Al1 Te1 in C2/m, two-dimensional (2D) nanosheet, N = 2 layers by HSE06@PBE -> electron affinity (EA) 2.97 eV
MgZn2O3 in P-3m1, (10-10) surface, 10.4 Å film by AM05 -> electron affinity (EA) 4.68 eV
ordered Mg₀.₅Cd₀.₅I₂ in P2/m, two-dimensional (2D) nanosheet, 1-layer slab by rev-vdW-DF2 -> electron affinity (EA) 4.24 eV
Hg2 O1 Rb4 (010) in C2/m, thickness t = 8.5 Å by r²SCAN (remark: doubtful: the cells may differ in a second way, such as a distortion that only some of them made, so their differences needn't come from the stated change) -> electron affinity (EA) 1.70 eV
Tl2HfSe3 in P21/m, (010) surface, 5.9 Å film by GGA-PBEsol -> electron affinity (EA) 4.07 eV
Bi1 Cs1 Na2 (10-11) in P-3m1, thickness t = 8.9 Å by TASK -> electron affinity (EA) 0.96 eV
Mg1 Pb2 S3 (001) in Immm, thickness t = 12.2 Å by LDA -> electron affinity (EA) 3.66 eV
Ge1 In1 O3 (10-10) in P-31m, thickness t = 18.5 Å by r²SCAN -> electron affinity (EA) 4.05 eV